SnGe3Se3Te [R3m]
functional: HSE06
calculated electronic band gap: 0.48 eV